Computed values

Compound  System  Theory  Remark  Adsorption-induced change in the spin magnetic moment of the ferromagnetic slab [μB per molecule]
adsorbate-free Ni(111) surface  ordered monolayer of the phosphonic acid C7H9O3P (R-PO(OH)2 → RPO3H* + ½ H2, R = benzyl), coverage 4.81 molecules nm⁻², 2 per surface cell  r2SCAN+rVV10 on rev-vdW-DF2 geometries  not checked against measurements; uncertain by about 0.2 μB  0.1